Formula  Space group  System  Method  Remark  Isotropic component of the ⁵⁷Fe A tensor [MHz]  Anisotropic ⁵⁷Fe hyperfine coupling constant b (A∥ = a + 2b) [MHz]
ordered Hf0.5Zr0.5O2  Pc  substitutional Fe on the Hf site (FeHf), polar orthorhombic phase, Hf and Zr in alternate (001) planes, charge +1, spin 5/2, about C1 symmetry, nucleus: Fe with 6 O at 1.86 to 2.16 Å, part of the defect and with the most spin  PBEsol on HSE06 geometries  transition-metal guests' couplings missed their lab check; a lower, rearranged state exists; not a gapped ground state in this method; the orbital term is left out, and may be large  -10.4  2.93
β-Ga2O3  C2/m  Fe on Ga's site next to Ge on Ga's site, charge 0, spin 2, on the Ga site with 4 O at a mean 1.84 Å and the Ga site with 6 O at a mean 2.00 Å, about C1 symmetry, nucleus: Fe with 6 O at 2.00 to 2.20 Å, part of the defect and with the most spin  PBEsol on HSE06 geometries  transition-metal guests' couplings missed their lab check; the orbital term is left out, and may be large  -18.7  4.51